Calculated properties

| Crystal | Space group | Method | Result |
|---|---|---|---|
| MnRhAs (manganese rhodium arsenide) | Pnma | r²SCAN with spin–orbit coupling | orbital moment per Mn atom (M ∥ a) 0.019 μB; orbital moment per As atom (M ∥ a) 0.001 μB; m_orb(Mn) for M ∥ b 0.019 μB; m_orb(As) for M ∥ b 0.002 μB |
| Sc3IrIn3Si2 (scandium iridium indium silicide) | P-62m | DFT-r2SCAN | magnitude of CQ(Ir) 101 MHz; highest NQR transition frequency for Ir 50.3 MHz |